Crystal, Case, Theory, Remark, "log₁₀ of the net reaction rate per surface site (s⁻¹) at 150 °C, side reactions ignored", "log₁₀ of the net reaction rate per surface site (s⁻¹) at 250 °C, side reactions ignored", "log₁₀ of the net reaction rate per surface site (s⁻¹) at 350 °C, side reactions ignored", "log₁₀ of the net reaction rate per surface site (s⁻¹) at 450 °C, side reactions ignored"
"hydroxylated monoclinic HfO2(-111), with 2.3 terminal OH and 2.3 bridging OH per nm²", "reaction C4H9S* → C4H8 + S* + H* at a full inhibitor layer of butanethiol (bound by BuSH + OH* → C4H9S* + H2O; 3.8 per nm²), 1.31 nm² cell", transition-state theory on HSE06-D3(BJ)//r²SCAN+rVV10, r2SCAN+rVV10 missed its lab check on layers' densities and losses; the loss may only thin the layer; with estimated vibrations, -20.8, -14.3, -9.9, -6.7